{"compound": "substitutional Al on an Zn site near the amorphous Al2O3/amorphous InGaZn4O7 interface", "system": "layer: amorphous InGaZn4O7, distance from interface 2: 6.9 Å, bonded atoms: 4 O", "method": "DFT-HSE06", "remark": "one site in one model; shallow levels aren't counted", "most stable charge state over the full EF range of the a-InGaZn4O7 bandgap [e]": 1}
{"compound": "substitutional C on an O site near the amorphous HfO2/amorphous InGaZn4O7 interface", "system": "3.7 Å into the a-InGaZn4O7 from interface 1", "method": "TASK", "remark": "one site in one model; shallow levels aren't counted; includes a wider rearrangement of the stack", "most stable charge state over the full EF range of the a-InGaZn4O7 bandgap [e]": 4}